{"formula": "CdCoF4", "sg": "Cmmm", "case": "(010) surface, 3.5 Å film", "xc": "PBEsol", "specific surface energy [J/m2]": 0.56}
{"formula": "(100)-oriented delta-TaNi₃ surface", "case": "6.4 Å thick", "xc": "PBE", "vacuum work function [eV]": 4.77}
{"formula": "(010)-oriented TiSiN₂O surface", "sg": "Cc", "case": "11.6 Å thick", "xc": "PBEsol", "electron affinity (EA) [eV]": 3.37}
{"formula": "Pb2SSe", "sg": "P4/nmm", "case": "(100) surface, 8.6 Å film", "xc": "PBE", "remark": "doubtful: it includes the strain energy of another functional's geometry", "specific surface energy [J/m2]": 0.22}
{"formula": "(101̄0)-oriented TiSe surface", "sg": "P6₃/mmc", "case": "5.8 Å thick", "xc": "SevenNet-0 (machine-learned potential)", "specific surface energy [J/m2]": 0.39}
{"formula": "LaNi₂As₂", "sg": "Cmme", "case": "zinc incorporated on the nickel sublattice (4-fold site), on 1 of 12 sublattice sites", "xc": "AM05", "DOS within ~0.4 eV of EF [states/eV per atom]": 0.441}
{"formula": "Al₃NSb₂", "sg": "P3m1", "xc": "PBE", "remark": "doubtful", "DOS within ~0.4 eV of EF [states/eV per atom]": 0.241}
{"formula": "SiH", "sg": "P3̄m1", "xc": "PET-OMat-S (machine-learned potential)", "remark": "doubtful: it includes the strain energy of another functional's geometry", "E_f [eV/atom]": 0.03}